Q: What does LAK on r²SCAN geometries give for an O atom (bonded to 3 In and 1 Zn; 2.87 Å from the defect) at interstitial H (charge +1; as a hydroxyl; nearest metals Zn at 2.4 Å, Zn at 2.5 Å, Zn at 2.5 Å, In at 2.8 Å and Zn at 2.9 Å) in a-In-Zn-O (cation ratio In:Zn = 2:1) (remark: such values missed their lab check; a learned potential made the glass)?
A: The quadrupole coupling C_Q of ¹⁷O is -1.77 MHz.

Task: estimate the r²SCAN with semicore states result for an O atom (bonded to 1 In and 2 Ga at 1.84 to 2.05 Å) in a-In-Ga-O (cation ratio In:Ga = 1:2) (undefected host, quenched structure no. 6) (remark: such values missed their lab check; a learned potential made the glass).
Answer: quadrupole coupling C_Q of ¹⁷O 5.13 MHz

Q: What does r²SCAN with semicore states give for an O atom (bonded to 3 In and 1 Zn at 2.11 to 2.20 Å) in a-In-Zn-O (cation ratio In:Zn = 5:1) (undefected host, quenched structure no. 4) (remark: such values missed their lab check; a learned potential made the glass)?
A: The quadrupole coupling C_Q of ¹⁷O is 2.20 MHz.

Task: estimate the HSE06 on r²SCAN geometries result for an O atom (bonded to 2 In and 2 Zn; 3.33 Å from the defect) at interstitial H (charge +1; as a hydroxyl; nearest metals Zn at 2.4 Å, Zn at 2.4 Å, Zn at 2.6 Å, Zn at 2.6 Å and In at 2.6 Å) in a-In-Zn-O (cation ratio In:Zn = 1:3) (remark: such values missed their lab check; a learned potential made the glass).
Answer: quadrupole coupling C_Q of ¹⁷O 2.54 MHz

Q: What does HSE06 on r²SCAN geometries give for an O atom (bonded to 1 In, 1 Ga and 1 Zn; 3.36 Å from the defect) at an O vacancy (charge 0; the missing O was bonded to 1 In and 2 Ga; nearest metals In at 1.6 Å, Ga at 1.7 Å, Ga at 2.2 Å, Zn at 3.4 Å and Zn at 3.5 Å) in amorphous multicomponent oxide with In, Ga and Zn cations in a mole ratio of 2:1:1 (remark: such values missed their lab check; a learned potential made the glass)?
A: The quadrupole coupling C_Q of ¹⁷O is 6.09 MHz.

Q: What does r2SCAN meta-GGA give for an O atom (bonded to 4 Zn; 2.76 Å from the defect) at an O vacancy with one H 3.5 Å away (charge -1; as H on metal; the missing O was bonded to 1 In and 3 Zn; the metals nearest to the vacant site are In at 1.6 Å, Zn at 1.9 Å, Zn at 2.6 Å, Zn at 2.6 Å and Zn at 3.0 Å) in a-In-Zn-O (cation ratio In:Zn = 1:5) (remark: such values missed their lab check; a learned potential made the glass; metals trap two of the electrons, and in HSE06 such forms are almost never as stable as charge +1; includes a lasting rearrangement of the glass)?
A: The quadrupole coupling C_Q of ¹⁷O is 1.87 MHz and the field-gradient asymmetry η is 0.15.

Q: What does LAK on r²SCAN geometries give for an O atom (neighbours Ga at 1.85 Å (which has 4 O), In at 2.06 Å (5 O), In at 2.14 Å (5 O); 2.33 Å from the defect) at an O vacancy (charge +2; the missing O was bonded to 2 In and 1 Ga; nearest metals In at 2.5 Å, Ga at 2.6 Å, In at 2.6 Å, In at 3.2 Å and In at 3.5 Å) in amorphous In-Ga-Zn oxide (In:Ga:Zn = 4:1:1) (remark: such values missed their lab check; a learned potential made the glass)?
A: The quadrupole coupling C_Q of ¹⁷O is 5.09 MHz and the field-gradient asymmetry η is 0.15.

Q: What does r2SCAN meta-GGA give for an O atom (bonded to 1 In, 1 Ga and 2 Zn; 2.93 Å from the defect) at an O vacancy holding one H (charge -1; as H on metal; the missing O was bonded to 1 In, 1 Ga and 2 Zn; nearest metals Ga at 1.9 Å, Zn at 2.1 Å, In at 2.4 Å, Zn at 2.6 Å and In at 3.3 Å) in amorphous multicomponent oxide with In, Ga and Zn cations in a mole ratio of 1:1:4 (remark: such values missed their lab check; a learned potential made the glass; it may ionize in a larger cell; metals trap two of the electrons, and in HSE06 such forms are almost never as stable as charge +1)?
A: The quadrupole coupling C_Q of ¹⁷O is -2.51 MHz and the field-gradient asymmetry η is 0.60.

Task: estimate the LAK on r²SCAN geometries result for an O atom (bonded to 3 Ga at 1.81 to 1.94 Å) in a-Ga-Zn-O (cation ratio Ga:Zn = 2:1) (undefected host, quenched structure no. 4) (remark: such values missed their lab check; a learned potential made the glass).
Answer: quadrupole coupling C_Q of ¹⁷O 5.40 MHz

Q: What does LAK on r²SCAN geometries give for an O atom (bonded to 2 In, 1 Ga and 1 Zn; 2.82 Å from the defect) at an O vacancy (charge 0; the missing O was bonded to 3 In; nearest metals In at 1.9 Å, In at 2.0 Å, In at 2.6 Å, Ga at 2.7 Å and Ga at 3.2 Å) in amorphous multicomponent oxide with In, Ga and Zn cations in a mole ratio of 2:1:3 (remark: such values missed their lab check; a learned potential made the glass)?
A: The quadrupole coupling C_Q of ¹⁷O is 1.50 MHz.

Task: estimate the r²SCAN with semicore states result for an O atom (bonded to 4 In at 2.14 to 2.50 Å) in amorphous multicomponent oxide with In, Ga and Zn cations in a mole ratio of 10:1:1 (undefected host, quenched structure no. 5) (remark: such values missed their lab check; a learned potential made the glass).
Answer: quadrupole coupling C_Q of ¹⁷O 4.10 MHz

Q: What does HSE06 on r²SCAN geometries give for an O atom (bonded to 1 In and 3 Zn; 3.18 Å from the defect) at an O vacancy (charge +2; the missing O was bonded to 2 In and 2 Zn; nearest metals Zn at 2.2 Å, Zn at 2.7 Å, In at 2.8 Å, In at 3.0 Å and Zn at 3.1 Å) in a-In-Zn-O (cation ratio In:Zn = 1:2) (remark: such values missed their lab check; a learned potential made the glass)?
A: The quadrupole coupling C_Q of ¹⁷O is -2.94 MHz.

Q: What does HSE06 on r²SCAN geometries give for an O atom (bonded to 1 In and 2 Ga; 3.88 Å from the defect) at an O vacancy with one H 2.6 Å away (charge -1; as H on metal; the missing O was bonded to 3 In; the metals nearest to the vacant site are In at 1.5 Å, In at 2.0 Å, In at 2.3 Å, Ga at 3.1 Å and Zn at 3.2 Å) in amorphous multicomponent oxide with In, Ga and Zn cations in a mole ratio of 2:3:1 (remark: such values missed their lab check; a learned potential made the glass; metals trap two of the electrons, and in HSE06 such forms are almost never as stable as charge +1)?
A: The quadrupole coupling C_Q of ¹⁷O is -5.74 MHz.

Task: estimate the LAK on r²SCAN geometries result for an O atom (bonded to 3 In and 1 Ga at 1.84 to 2.51 Å) in a-In-Ga-O (cation ratio In:Ga = 2:1) (undefected host, quenched structure no. 8) (remark: such values missed their lab check; a learned potential made the glass).
Answer: quadrupole coupling C_Q of ¹⁷O -3.01 MHz

Q: What does LAK on r²SCAN geometries give for an O atom (bonded to 2 In and 1 Ga at 1.80 to 2.18 Å) in amorphous multicomponent oxide with In, Ga and Zn cations in a mole ratio of 3:2:1 (undefected host, quenched structure no. 8) (remark: such values missed their lab check; a learned potential made the glass)?
A: The quadrupole coupling C_Q of ¹⁷O is 4.93 MHz.

Q: What does LAK on r²SCAN geometries give for an O atom (bonded to 3 Ga; 2.07 Å from the defect) at an O vacancy (charge +2; the missing O was bonded to 3 Ga; nearest metals Ga at 1.7 Å, Ga at 2.0 Å, Ga at 2.8 Å, Ga at 3.3 Å and Ga at 3.3 Å) in amorphous Ga2O3 (remark: such values missed their lab check; a learned potential made the glass; includes a lasting rearrangement of the glass)?
A: The quadrupole coupling C_Q of ¹⁷O is 5.92 MHz.

Task: estimate the LAK on r²SCAN geometries result for an O atom (bonded to 1 In and 2 Ga; 3.74 Å from the defect) at an O vacancy (charge +2; the missing O was bonded to 1 In and 2 Ga; nearest metals Ga at 2.1 Å, In at 2.3 Å, Ga at 3.1 Å, Ga at 3.5 Å and In at 3.6 Å) in a-In-Ga-O (cation ratio In:Ga = 1:5) (remark: such values missed their lab check; a learned potential made the glass).
Answer: quadrupole coupling C_Q of ¹⁷O 3.71 MHz

Task: estimate the LAK on r²SCAN geometries result for an O atom (bonded to 3 In; 3.36 Å from the defect) at interstitial H (charge -1; as H on metal; nearest metals In at 1.9 Å, In at 2.0 Å, In at 2.8 Å, In at 3.3 Å and In at 3.6 Å) in In2O3 with an amorphous structure (remark: such values missed their lab check; a learned potential made the glass; usually not the lowest form at this charge).
Answer: quadrupole coupling C_Q of ¹⁷O 5.36 MHz

Task: estimate the LAK on r²SCAN geometries result for an O atom (bonded to 2 Ga and 1 Zn; to 1 In and 2 Ga without the defect; 1.70 Å from the defect) at interstitial H (charge -1; as a hydroxyl; nearest metals Ga at 2.4 Å, In at 2.4 Å, Ga at 2.5 Å, Zn at 2.6 Å and Ga at 2.7 Å) in amorphous multicomponent oxide with In, Ga and Zn cations in a mole ratio of 1:4:1 (remark: such values missed their lab check; a learned potential made the glass; metals trap two of the electrons, and in HSE06 such forms are almost never as stable as charge +1).
Answer: quadrupole coupling C_Q of ¹⁷O 3.18 MHz

Q: What does LAK on r²SCAN geometries give for an O atom (bonded to 1 In and 2 Ga; 3.63 Å from the defect) at two interstitial H from a split H2 (charge 0; as one H on metal and a hydroxyl; the metals nearest to either H are Zn at 1.6 Å, Zn at 1.9 Å, Ga at 2.3 Å, Zn at 2.5 Å and In at 2.7 Å) in amorphous multicomponent oxide with In, Ga and Zn cations in a mole ratio of 3:1:2 (remark: such values missed their lab check; a learned potential made the glass; includes a lasting rearrangement of the glass)?
A: The quadrupole coupling C_Q of ¹⁷O is 5.25 MHz.

Q: What does r2SCAN meta-GGA give for an O atom (bonded to 4 Zn; 3.74 Å from the defect) at interstitial H (charge +1; as a hydroxyl; nearest metals Zn at 2.3 Å, Zn at 2.5 Å, Zn at 2.5 Å, Zn at 2.6 Å and Zn at 2.7 Å) in a-Ga-Zn-O (cation ratio Ga:Zn = 1:5) (remark: such values missed their lab check; a learned potential made the glass)?
A: The quadrupole coupling C_Q of ¹⁷O is 1.64 MHz and the field-gradient asymmetry η is 0.38.

Q: What does HSE06 on r²SCAN geometries give for an O atom (bonded to 1 In and 3 Zn; 3.74 Å from the defect) at an O vacancy (charge +2; the missing O was bonded to 2 In and 2 Zn; nearest metals Zn at 2.1 Å, In at 2.2 Å, In at 2.6 Å, Zn at 2.8 Å and Zn at 3.1 Å) in amorphous In-Ga-Zn oxide (In:Ga:Zn = 5:1:6) (remark: such values missed their lab check; a learned potential made the glass; the sign means little, as η is near 1)?
A: The quadrupole coupling C_Q of ¹⁷O is -1.55 MHz.

Task: estimate the LAK on r²SCAN geometries result for an O atom (bonded to 2 Ga and 1 Zn; 3.40 Å from the defect) at interstitial H (charge -1; as a hydroxyl; nearest metals Ga at 2.4 Å, Zn at 2.6 Å, In at 3.0 Å, Ga at 3.1 Å and Ga at 3.5 Å) in amorphous In-Ga-Zn oxide (In:Ga:Zn = 1:2:1) (remark: such values missed their lab check; a learned potential made the glass; it may ionize in a larger cell; metals trap two of the electrons, and in HSE06 such forms are almost never as stable as charge +1; the sign means little, as η is near 1).
Answer: quadrupole coupling C_Q of ¹⁷O -4.92 MHz

Task: estimate the HSE06 on r²SCAN geometries result for an O atom (bonded to 3 Ga; 3.09 Å from the defect) at an O vacancy with one H 2.1 Å away (charge -1; as H on metal; the missing O was bonded to 2 In, 1 Ga and 1 Zn; the metals nearest to the vacant site are In at 1.3 Å, In at 2.1 Å, Ga at 2.3 Å, Zn at 2.7 Å and Ga at 3.4 Å) in amorphous InGaZnO4 (cooled at 3 K/ps) (remark: such values missed their lab check; a learned potential made the glass; metals trap two of the electrons, and in HSE06 such forms are almost never as stable as charge +1).
Answer: quadrupole coupling C_Q of ¹⁷O 3.74 MHz